DFT (LDA) predicts that ScTiN₂ (#59) (uniaxially strained by +1% along [010]) has a density of states within about 0.2 eV of the Fermi energy of 0.306 states/eV per atom.
DFT-PBE predicts that an isolated sheet of ordered TiS₀.₅SeTe₀.₅ (remark: doubtful) has a vacuum work function of 5.23 eV.
DFT-PBEsol predicts that ZrSiC2 (P63mc) has a lowest optical-branch frequency at the BZ center (negative for an imaginary mode) of 42.07 1/cm.
DFT-PBE predicts that InGa₅PAs₅ (#8) (+3% biaxial (010) strain at constant perpendicular cell length) has a strain energy of 17.71 meV atom⁻¹ and an avg. in-plane stress (+ = tension) of 3.836 GPa.
HSE06@PBE gives wurtzite LiCl ((0001)-plane biaxial strain: -0.8%) a calculated bandgap of 7.37 eV. As measured, unstrained LiCl (phase not stated) has a band gap of 9.4 eV (minimum gap).
DFT-HSE06 gives Ba₂Ag₂CSe (#187) a calculated bandgap of 0.00 eV.
PW91 gives ZrCoH₃ (#63) (remark: doubtful: it includes the strain energy of another functional's geometry) a ΔHf of -0.42 eV per atom.
DFT-PBEsol gives Ge₂CO₆ (#5) (+1.6% biaxial (001) strain at constant perpendicular cell length) a calculated bandgap of 3.58 eV.
DFT-PBEsol predicts that Bi₂ScAlO₆ (#123) has a cell length a of 3.922 angstrom, a c of 7.700 angstrom, a ρ_calc of 8.216 g/cc and an avg. NN distance rNN of 2.061 angstrom.
DFT-PBEsol predicts that an isolated sheet of MnBi₂Te₄ (strained +6% along both in-plane axes) has a max. atomic spin moment ms of 4.221 μB, a strain energy of 42.70 meV atom⁻¹ and a mean normal membrane stress (tension positive) of 4.586 N/m.
DFT-PBEsol gives Pb₃SiGe₄ (#156) (keeping the Sn₃SiGe₄ lattice) a density of states within about 0.2 eV of the Fermi energy of 0.137 states/eV per atom.
DFT-PBEsol gives a sheet of In2S3 (on the lattice of Sb2S3) a conduction-band effective mass of 0.27 m_e.